DFT results

r2SCAN+rVV10 gives a surface Al atom (bonded to 3 N and F; 1.8 Å below the adsorbate-free surface's top heavy atom; one of 2 alike) beside intact adsorbed NH3 on AlN(0001) with 75% F coverage relative to the top-layer Al sites (adsorbed at an areal density of 1.00/nm²) (remark: the slab has an unscreened polarization field; a bond of the surface opens) a smallest bonded Al–N distance of 1.86 Å, a largest bonded Al–N distance of 1.91 Å and an Al–F bond length of 1.92 Å.